formula & space group & theory & electron effective mass along the b axis [m₀] & electron effective mass at 4° from the normal to the bc plane [m₀] & effective mass of electrons at an angle of 4° to the crystallographic c axis [m₀] \\
\hline
Ag$_{2}$IrF$_{7}$ & C2/c, no. 15 & r2SCAN & 2.1 & 7.5 & 43 \\